Compound	Space group	Theory	me* (DOS) [m0]	Effective DOS Nc (T = 300 K) [per cm³]	gap to the next-higher conduction band [eV]	Hole effective mass [m0]	mdh* [m0]	Effective DOS Nv (T = 300 K) [per cm³]
NaTlPb2Cl6	R3	r2SCAN+rVV10	7.4	5.1e+20	0.09	0.87	0.83	1.9e+19